Crystal; Symmetry; Functional; Cell volume per atom [Å³ per atom]
NiMg2CuO4; #140; r2SCAN+U; 9.3